formula & system & functional & remark & ¹⁷O NMR quadrupolar coupling parameter C_Q [MHz] \\
\hline
amorphous InGaZnO$_4$ generated with a cooling rate of 270 K/ps & O atom (bonded to 3 In and 1 Ga at 1.98 to 2.25 Å), no defects, quench #5 & r²SCAN with semicore states & such values missed their lab check; a learned potential made the glass; the sign means little, as η is near 1 & 1.05 \\